We ran HSE06-D3(BJ)//r2SCAN+rVV10 on the etch step (*O)3Si(OH) + HF(g) + HF(g) → (*O)3SiF + HF(g) + H2O(g) (HF replacing OH, with a second HF as the proton's relay) on amorphous SiO2 with 4.1 OH per nm² (at a site where one Si atom starts bonded to O at 1.60, O at 1.63, O at 1.64, O at 1.64 Å, 1.45 nm² cell) (remark: r2SCAN+rVV10 missed its lab check on barriers; one patch of a glass that a learned potential made; one site of one small amorphous model; the surface is metastable, as it has a lower form) and found that its energy barrier from the adsorbed state is 0.82 eV, its apparent activation barrier relative to the separated reactants is -0.38 eV, its barrier for the reverse step, starting from the adsorbed products is 1.14 eV and its max_(i<j) (Ej − Ei) along the reaction path, including desorption is 1.29 eV.